## Ir2MnGa [P4/mmm]
r²SCAN results
NN Ir–Ga separation: 2.60 Å
NN Ir–Mn separation: 2.65 Å

## Rb₃Ag₂SrF₉ [C2/m]
r²SCAN results
electron effective mass: 4.40 m_e